Computed values

Ca7Sn3N2 (Cmmm) | DFT (r2SCAN) | DOS at E_F: 0.077 per eV per atom
K3MnPu2Se6 (C2/m) | r2SCAN+rVV10 | DOS at E_F: 0.29 per eV per atom
La6As2PSe3 (C2/m) | r2SCAN+rVV10 | DOS at E_F: 0.39 per eV per atom
BaCu3Ga2 (C2/m, no. 12) | DFT (r2SCAN) | DOS at E_F: 0.49 per eV per atom
Ta2Pd9Sn (P4/mmm, no. 123) | DFT (r2SCAN) | DOS at E_F: 0.59 per eV per atom
La3CoPd (P21/c, no. 14) | DFT (r2SCAN) | DOS at E_F: 0.80 per eV per atom
Hf5N2 (C2/c, no. 15) | DFT (r2SCAN) | DOS at E_F: 0.56 per eV per atom
PdPt2Ge4 (C2/m) | DFT (r2SCAN) | DOS at E_F: 0.30 per eV per atom
GdNi5Si3 (Pnma, no. 62) | DFT (r2SCAN) | DOS at E_F: 0.46 per eV per atom
La6Co3Te (P21/m) | DFT (r2SCAN) | DOS at E_F: 0.68 per eV per atom
CoPd2Se6 (C2/m) | r2SCAN+rVV10 | DOS at E_F: 0.27 per eV per atom
LaZnAl (Pnma, no. 62) | DFT (r2SCAN) | DOS at E_F: 0.29 per eV per atom
MgMn2AlGe2 (P4mm) | DFT (r2SCAN) | DOS at E_F: 0.36 per eV per atom
Sc3P2 (Pnma, no. 62) | DFT (r2SCAN) | DOS at E_F: 0.70 per eV per atom
LaZn2 (P6/mmm, no. 191) | DFT (r2SCAN) | DOS at E_F: 0.92 per eV per atom
In6SnBi2 (Amm2) | r2SCAN+rVV10 | DOS at E_F: 0.41 per eV per atom